DFT results

Task: estimate the HSE06 result for MgSbS2Br (C2/m).
Answer: mean distance from the S site to its first shell of neighbours 2.698 Å

Q: What does r2SCAN give for monoclinic Sc2Ge2S7 (C2/m)?
A: The mean distance from the S site to its first shell of neighbours is 2.210 Å.

Q: What does r2SCAN give for HgZn2S3 (C2)?
A: The mean distance from the S site to its first shell of neighbours is 2.388 Å.

Task: estimate the r2SCAN result for FeNi2S4 (C2/m) (remark: doubtful).
Answer: mean distance from the S site to its first shell of neighbours 2.365 Å

Q: What does r2SCAN give for monoclinic CaLaAgS3 (P21/m)?
A: The mean distance from the S site to its first shell of neighbours is 2.807 Å.

Task: estimate the HSE06 result for monoclinic ordered Sr0.5Ca0.5S2 (P2/c).
Answer: mean distance from the S site to its first shell of neighbours 2.110 Å

Task: estimate the r2SCAN+D3(BJ) result for monoclinic BiInSb2S6 (Cm).
Answer: mean distance from the S site to its first shell of neighbours 2.773 Å

Task: estimate the PBEsol result for NaTlCdS2 (C2/m).
Answer: mean distance from the S site to its first shell of neighbours 2.869 Å

Q: What does r2SCAN give for monoclinic ordered Cd0.5Zn0.5Sn0.5Ge0.5S2 (Pm)?
A: The mean distance from the S site to its first shell of neighbours is 2.525 Å.

Task: estimate the PBEsol result for monoclinic ordered Cd0.25Zn0.75WS4 (P2).
Answer: mean distance from the S site to its first shell of neighbours 2.383 Å